Simulation summary

| compound | case | theory | remark | C_Q(⁷¹Ga) [MHz] | electric field gradient asymmetry parameter |
|---|---|---|---|---|---|
| amorphous form of InGaZnO4 | Ga atom (bonded to 4 O; 3.74 Å from the defect) at an O vacancy (charge 0; the missing O was bonded to 1 Ga and 3 Zn; nearest metals Ga at 1.5 Å, Zn at 1.5 Å, Zn at 2.6 Å, Zn at 2.7 Å and Ga at 3.6 Å) | DFT (r2SCAN) | such values missed their lab check; a learned potential made the glass | 15.2 | 0.87 |